Calculated properties

According to r2SCAN, Fe_i in alpha-Al2O3 (μ_tot(q = -1) = 1 μB, μ_tot(q = -2) = 2 μB) (remark: one charge is never the lowest (negative U); the spin is unsure; a lower electronic state was found; such values missed their lab check) has a Franck–Condon relaxation energy in charge state -1 after a vertical transition from charge state -2 of 1.84 eV.